[r2SCAN+rVV10] one adsorbed Cu atom at an A-type step (square microfacet) of Cu(111) with an alternating Cu–Ge step edge (remark: this method missed its lab check on barriers; the added element's arrangement is assumed): diffusion barrier for hops on the terrace above the step = 0.093 eV, barrier to adatom hopping along the ascending step edge, on the lower terrace side = 0.352 eV, step-down diffusion barrier via the hopping mechanism, relative to the upper-edge site = 0.426 eV, step-edge (Ehrlich–Schwoebel) barrier for interlayer hopping, descent saddle minus terrace saddle = 0.553 eV, Eex for descent of the step (from the upper edge) = 0.162 eV, additional step-edge barrier for exchange descent, taken as descent saddle energy minus terrace saddle energy = 0.288 eV
[RPBE] single Mo adatom at a close-packed step on Mo(110) with Ge in every other edge site (remark: the same calculation in r2SCAN+rVV10 missed its lab check on barriers; the adatom is metastable, as it's lower once it enters or rearranges the surface; the added element's arrangement is assumed): diffusion barrier for hops on the terrace above the step = 0.570 eV, barrier to adatom hopping along the ascending step edge, on the lower terrace side = 0.642 eV, step-down diffusion barrier via the hopping mechanism, relative to the upper-edge site = 1.663 eV, step-edge (Ehrlich–Schwoebel) barrier for interlayer hopping, descent saddle minus terrace saddle = 1.858 eV, Eex for descent of the step (from the upper edge) = 0.417 eV, additional step-edge barrier for exchange descent, taken as descent saddle energy minus terrace saddle energy = 0.613 eV